Simulation summary

SrCa4Au2 (space group P21/m), (001) surface, 8.1 Å film; r2SCAN; vacuum work function: 2.56 eV
SrLa$_{4}$Pt$_{4}$(100) surface (space group I4/m), 9.5 Å thick film; PBEsol; vacuum work function: 3.06 eV
SnZnTe$_{2}$ (space group P6$_{3}$mc), isolated sheet, N = 3 layers; r2SCAN+D3(BJ) (remark: doubtful); vacuum work function: 5.86 eV
Hf2VS4Te2 (space group C2/m), sheet, 1 layer; rVV10; vacuum work function: 5.51 eV
Zr$_{2}$WVC$_{4}$(11$\bar{2}$0) surface (space group R3m), 4.7 Å thick film; r2SCAN+SOC; vacuum work function: 3.79 eV
BaSrAl2 (space group Cmcm), (110) surface, 8.8 Å film; rev-vdW-DF2; vacuum work function: 2.93 eV
CrIr$_{3}$(0001) surface (space group P6$_{3}$/mmc), 4.3 Å thick film; PBEsol; vacuum work function: 5.34 eV
Rh4NiZn (space group C2/m), (010) surface, 11.8 Å film; r2SCAN; vacuum work function: 4.26 eV